Task: estimate the r2SCAN on HSE06 geometries result for a H–Nb defect pair (H_{i}–Nb_{Zr}) in monoclinic ZrO2 (space group P21/c) (charge +1, spin 1/2, about C1 symmetry, nucleus: Nb with 7 O at 2.05 to 2.21 Å and 1 H at 2.34 Å, part of the defect and with the most spin) (remark: transition-metal guests' couplings missed their lab check; the orbital term is left out, and may be large; in a test radical the isotropic part was over 25% off the all-electron value).
Answer: axial ⁹³Nb hyperfine coupling b (A∥ = a + 2b) -89.4 MHz

Q: What does DFT-HSE06 give for a Sc–Nb defect pair (Sc_{Hf}–Nb_{Hf}) in monoclinic HfO2 (charge -1, spin 1/2, about C1 symmetry, nucleus: Nb with 7 O at 1.96 to 2.28 Å, part of the defect and with the most spin) (remark: transition-metal guests' couplings missed their lab check; the orbital term is left out, and may be large)?
A: The axial ⁹³Nb hyperfine coupling b (A∥ = a + 2b) is 113 MHz.

Task: estimate the PBEsol on HSE06 geometries result for Nb on Al's site in α-Al2O3 (space group R-3c) (charge +1, spin 1/2, about C1 symmetry, nucleus: Nb with 6 O at 1.90 to 2.09 Å, part of the defect and with the most spin) (remark: transition-metal guests' couplings missed their lab check; the orbital term is left out, and may be large).
Answer: axial ⁹³Nb hyperfine coupling b (A∥ = a + 2b) -109 MHz